First-principles data

Task: estimate the Boltzmann equation in the hybrid HSE06 result for Lu2(CN2)3 (R-3c) (temperature: 300).
Answer: average κL at room temperature (HSE06, BTE) 3.93 W/(m K), lattice thermal conductivity along the least conductive direction at room temperature (BTE, HSE06) 3.20 W/(m K), max-to-min anisotropy ratio of the phonon thermal conductivity at room temperature from HSE06 BTE calculations 1.69, avg. phonon linewidth/frequency (300 K, BTE, HSE06) 2.47 % and HSE06 BTE fraction of phonon thermal conductivity arising from intermode tunneling at room temperature 8.03 %

Task: estimate the Boltzmann equation in the hybrid HSE06 result for calcite-type AlBO3 (R-3c) (temperature: 300).
Answer: average κL at room temperature (HSE06, BTE) 42.19 W/(m K), lattice thermal conductivity along the least conductive direction at room temperature (BTE, HSE06) 40.64 W/(m K), max-to-min anisotropy ratio of the phonon thermal conductivity at room temperature from HSE06 BTE calculations 1.06, avg. phonon linewidth/frequency (300 K, BTE, HSE06) 0.56 % and HSE06 BTE fraction of phonon thermal conductivity arising from intermode tunneling at room temperature 1.09 %

Task: estimate the Boltzmann equation in the hybrid HSE06 result for CdMg2S3 (Cc) (temperature: 300).
Answer: average κL at room temperature (HSE06, BTE) 8.43 W/(m K), lattice thermal conductivity along the least conductive direction at room temperature (BTE, HSE06) 7.57 W/(m K), max-to-min anisotropy ratio of the phonon thermal conductivity at room temperature from HSE06 BTE calculations 1.25 and avg. phonon linewidth/frequency (300 K, BTE, HSE06) 1.12 %

Task: estimate the Boltzmann equation in the hybrid HSE06 result for CaFe2O4-type strontium indium oxide (temperature: 300).
Answer: average κL at room temperature (HSE06, BTE) 6.41 W/(m K), lattice thermal conductivity along the least conductive direction at room temperature (BTE, HSE06) 4.58 W/(m K), max-to-min anisotropy ratio of the phonon thermal conductivity at room temperature from HSE06 BTE calculations 2.10, avg. phonon linewidth/frequency (300 K, BTE, HSE06) 2.22 % and HSE06 BTE fraction of phonon thermal conductivity arising from intermode tunneling at room temperature 6.86 %

Q: What does Boltzmann equation in the hybrid HSE06 give for AlGaAsP (R3m) (temperature: 300, grain: 20)?
A: The average κL at room temperature (HSE06, BTE) is 48.23 W/(m K), the lattice thermal conductivity along the least conductive direction at room temperature (BTE, HSE06) is 40.05 W/(m K), the max-to-min anisotropy ratio of the phonon thermal conductivity at room temperature from HSE06 BTE calculations is 1.31, the avg. phonon linewidth/frequency (300 K, BTE, HSE06) is 0.37 %, the HSE06 BTE fraction of phonon thermal conductivity arising from intermode tunneling at room temperature is 0.20 % and the average lattice thermal conductivity at room temperature for a grain size of 20 nm (HSE06) is 7.95 W/(m K).

Q: What does Boltzmann equation in the hybrid HSE06 give for lead aluminate (Ama2) (temperature: 300)?
A: The average κL at room temperature (HSE06, BTE) is 2.25 W/(m K), the lattice thermal conductivity along the least conductive direction at room temperature (BTE, HSE06) is 1.90 W/(m K), the max-to-min anisotropy ratio of the phonon thermal conductivity at room temperature from HSE06 BTE calculations is 1.46, the avg. phonon linewidth/frequency (300 K, BTE, HSE06) is 3.01 % and the HSE06 BTE fraction of phonon thermal conductivity arising from intermode tunneling at room temperature is 17.02 %.

Task: estimate the Boltzmann equation in the hybrid HSE06+D3 result for β-indium(II) selenide (temperature: 300).
Answer: average κL at room temperature (HSE06, BTE) 7.37 W/(m K), lattice thermal conductivity along the least conductive direction at room temperature (BTE, HSE06) 2.10 W/(m K), max-to-min anisotropy ratio of the phonon thermal conductivity at room temperature from HSE06 BTE calculations 4.76, avg. phonon linewidth/frequency (300 K, BTE, HSE06) 0.89 % and HSE06 BTE fraction of phonon thermal conductivity arising from intermode tunneling at room temperature 0.64 %
Measurements on InSe (γ, R3m) find a thermal conductivity of 1.74 W/(m K) (along c).

Q: What does Boltzmann equation in the hybrid HSE06 give for GdVO4 (I41/amd) (temperature: 300) (remark: without scattering by spins)?
A: The average κL at room temperature (HSE06, BTE) is 7.70 W/(m K), the lattice thermal conductivity along the least conductive direction at room temperature (BTE, HSE06) is 7.07 W/(m K) and the max-to-min anisotropy ratio of the phonon thermal conductivity at room temperature from HSE06 BTE calculations is 1.26.
Experimentally, it has a thermal conductivity of 9.9 W/(m K) (zircon, single crystal, along a, 300 K, undoped).